{"compound": "splitting of adsorbed cyclo[CH(SiI2)CHCHCHCH] into adsorbed Cp and adsorbed SiI2 on the Co/Si-terminated (110) facet of CoSi2", "method": "rev-vdW-DF2", "remark": "further bonds break past the saddle", "Si-C distance in the transition state (breaking bond) [Å]": 2.44, "magnitude of the transition state's imaginary frequency (rigid slab) [cm-1]": 22, "net Bader charge on the adsorbate in the transition state [e]": -2.29, "zero-point correction to the forward barrier [eV]": -0.04}